First-principles data

| compound | symmetry | case | functional | remark | result |
|---|---|---|---|---|---|
| Sc$_{2}$Rh$_{4}$Cu$_{2}$B (scandium rhodium copper boride) | I4/mmm, tetragonal | neutral antisite scandium on the rhodium sublattice, 36-site supercell | r2SCAN+rVV10 | - | electronic DOS in a window of about ±0.4 eV centered on the Fermi energy 0.261 states/eV per atom |
| Ca$_{2}$CuO$_{3}$ (dicalcium cuprate) | Immm, orthorhombic | - | hybrid DFT (HSE06) | - | electronic DOS in a window of about ±0.4 eV centered on the Fermi energy 0.095 states/eV per atom |
| intermetallic LaPdGa$_{4}$ | Cmcm, orthorhombic | - | PET-OMat-S (machine-learned potential) | - | G$_{VRH}$ 34.71 GPa; Young's modulus (Voigt–Reuss–Hill average) 89.57 GPa; Hill-averaged Poisson ratio 0.290; polycrystalline P-wave velocity 4.011 km/s; aggregate shear-wave velocity V$_{S}$ 2.180 km/s; θ$_{D}$ from the mean sound velocity 267.4 K |
| Na$_{2}$SrO$_{2}$ (sodium strontium oxide) | P$\bar{3}$m1, trigonal | barium substitutional on strontium, 1 out of 6 | DFT (r2SCAN) | - | a 3.781 Å; lattice constant c 6.193 Å; average distance from the dopant site to its 6 nearest neighbors 2.697 Å; change in cell volume per atom 1.975 % |
| intermetallic Ti$_{4}$Ru$_{5}$Al | P4/mmm, tetragonal | - | DFT-LDA | - | electronic DOS in a window of about ±0.4 eV centered on the Fermi energy 0.312 states/eV per atom |
| Nb$_{2}$WSiGe | Pmc2$_{1}$, orthorhombic | - | revTPSS | doubtful: it includes the strain energy of another functional's geometry | ΔE$_{f}$ -0.44 eV/atom |
| intermetallic MnAu$_{2}$ | Pnma, orthorhombic | molybdenum substitutional on manganese, 1 out of 8 | SevenNet-0 (machine-learned potential) | - | energy of substitution 1.03 eV |
| L10 FeNi | P4/mmm | (110) surface, 5.2 Å film | DFT-LDA | - | vacuum work function 4.62 eV |
| keithconnite (Pd$_{20}$Te$_{7}$) | - | - | HISS | - | electronic DOS in a window of about ±0.4 eV centered on the Fermi energy 0.297 states/eV per atom |
| intermetallic TiPdCuIn | F$\bar{4}$3m, cubic | neutral antisite titanium on the copper sublattice, 32-site supercell | DFT (r2SCAN) | - | mean outward NN displacement Δr around the defect 0.050 Å; maximum atomic displacement in the host lattice 0.064 Å |
| V5MnSi2 | P-4m2 | - | DFT (PBEsol) | - | volume per atom 12.1 A^3/atom |
| intermetallic BaMg$_{2}$AuAg | I4mm, tetragonal | yttrium substitutional on barium, 1 out of 5 | hybrid DFT (HSE06) | - | electronic DOS in a window of about ±0.4 eV centered on the Fermi energy 0.469 states/eV per atom |